Simulation summary

- benzotriazole adsorbed on bare Ir(111), intact molecule, surface coverage 0.98 nm^-2: rev-vdW-DF2 (remark: the same calculation in r2SCAN+rVV10 missed its lab check) E_slab+ads − E_slab − E_ads,free -1.93 eV
- amorphous oxide of In and Zn in the atomic ratio 1:2, O atom (bonded to 2 In and 2 Zn at 1.92 to 2.59 Å), quenched structure 2, no defects: LAK on r2SCAN geometries (remark: such values missed their lab check; a learned potential made the glass) ¹⁷O quadrupole coupling constant (C_Q) 1.85 MHz
- Cl-substituted β-Si₃N₄(10-10) (3.0 N nm⁻² removed from the bare surface, 3 Cl added per N removed), reaction N(surface) + 3 HCl(g) → 3 Cl(surface) + NH3(g), A = 1.32 nm² per surface cell: RPA@PBEsol//r2SCAN+rVV10 (remark: not checked against measurements; a rebuilt layer, which a real surface needn't reach; this coverage is unstable against its neighbours, or a lower structure was missed) mean reaction energy between zero coverage and this coverage -3.74 eV
- gas-phase silylation reaction NbCl₅ + SiHCl₃ → Nb(SiCl₃)Cl₄ + HCl: PW6B95-D3(BJ)//ωB97X-D3(BJ) (remark: not checked against measurements) 298 K reaction enthalpy 88.6 kJ mol⁻¹